First-principles data

rhombohedral Cd1 O3 Sn1 (R32, rhombohedral) by HSE06@PBE => calculated energy band gap 1.84 eV [expt.: Cd1 O3 Sn1 (perovskite): band gap = 3.0 eV]
rhombohedral O3 Y2(0001) surface (R3̄c, rhombohedral), 7.6 Å film by PW91 => ionisation energy 4.03 eV
hexagonal Re1 Ru3(0001) surface (P6₃/mmc, hexagonal), 8.7 Å film by DFT (PBEsol) => density of electronic states g(E) within roughly 0.2 eV on either side of the Fermi level 1.224 states/eV per atom
ε-Cu3Sb (Pmmn), (100) surface, 8.6 Å film by PW91 => density of electronic states g(E) within roughly 0.2 eV on either side of the Fermi level 0.217 states/eV per atom